Calculated properties

[r2SCAN+SOC] Ba2PdLi3Ga4 [P-4m2]: average DOS within approximately ±0.2 eV of the Fermi level = 0.585 states/eV per atom
[GGA-PBEsol] TaW2Al [Fm-3m], on the lattice of TaW2Cu: average DOS within approximately ±0.2 eV of the Fermi level = 0.863 states/eV per atom, Fermi velocity averaged over the Fermi surface = 4.617 10⁵ m/s
[SCAN+rVV10] Zr2Ti2C3 [#12], +4.5% shear deformation between [001] and [010]: average DOS within approximately ±0.2 eV of the Fermi level = 0.391 states/eV per atom
[r²SCAN] Ag2Ni5 [I4/mmm]: average DOS within approximately ±0.2 eV of the Fermi level = 0.994 states/eV per atom, degree of spin polarisation around E_F = -70.45 %, maximum spin magnetic moment on a single atom = 0.804 μB
[HSE] Hf3Ga2 [#127], under biaxial strain of +3% in the (001) plane: average DOS within approximately ±0.2 eV of the Fermi level = 0.702 states/eV per atom, direction-averaged in-plane stress σ_ip (positive for tension) = 1.738 GPa
[MVS] Zr2Mo2C3 [#166]: average DOS within approximately ±0.2 eV of the Fermi level = 0.438 states/eV per atom
[LDA] VSi2 [I4/mmm]: average DOS within approximately ±0.2 eV of the Fermi level = 0.397 states/eV per atom, Fermi velocity averaged over the Fermi surface = 5.072 10⁵ m/s
[LDA] TaNb3C2N2 [#156]: average DOS within approximately ±0.2 eV of the Fermi level = 0.514 states/eV per atom
[r²SCAN] Rh3Cu2 [R-3m]: average DOS within approximately ±0.2 eV of the Fermi level = 1.033 states/eV per atom, Voigt–Reuss–Hill shear modulus = 105.9 GPa, VRH-averaged elastic modulus E = 274.7 GPa, stiffness matrix element C11 = 404.0 GPa, stiffness matrix element C12 = 145.8 GPa, stiffness matrix element C13 = 137.8 GPa
[r²SCAN] Ru3Co2Al5 [#166], at 12 gigapascals: average DOS within approximately ±0.2 eV of the Fermi level = 0.522 states/eV per atom
[r²SCAN] PtPdHgIn [Pmmm]: average DOS within approximately ±0.2 eV of the Fermi level = 0.412 states/eV per atom, Fermi velocity averaged over the Fermi surface = 7.223 10⁵ m/s
[GGA-PBEsol] Co5Pd2 [#12], constrained to the Co5Ni2 lattice: average DOS within approximately ±0.2 eV of the Fermi level = 0.894 states/eV per atom, degree of spin polarisation around E_F = -61.84 %, maximum spin magnetic moment on a single atom = 1.623 μB